{"compound": "GaRhCe(101)", "space_group": "Pnma, #62", "method": "DFT-r2SCAN", "surface energy γ [J/m²]": 1.0}
{"compound": "MgSb2(114)", "space_group": "Immm, #71", "method": "r2SCAN+rVV10", "surface energy γ [J/m²]": 0.5}
{"compound": "Cu2ThSi2(112)", "space_group": "I4/mmm, #139", "method": "DFT-r2SCAN", "surface energy γ [J/m²]": 1.5}
{"compound": "Bi3Y12PO28(100)", "space_group": "C2/m, #12", "method": "DFT-r2SCAN", "surface energy γ [J/m²]": 1.0}
{"compound": "Lu2Ba2O5(010)", "space_group": "Pbam, #55", "method": "DFT-r2SCAN", "surface energy γ [J/m²]": 0.7}
{"compound": "Mn2Ge(11-20)", "space_group": "P63/mmc, #194", "method": "DFT-r2SCAN", "surface energy γ [J/m²]": 1.1}
{"compound": "Al4NiMg(021)", "space_group": "Cmcm, #63", "system": "spin polarization neglected", "method": "DFT-r2SCAN", "surface energy γ [J/m²]": 1.3}
{"compound": "Ti3NiSi3", "space_group": "C2/m", "system": "(10-1) surface, no spin", "method": "DFT-r2SCAN", "surface energy γ [J/m²]": 2.2}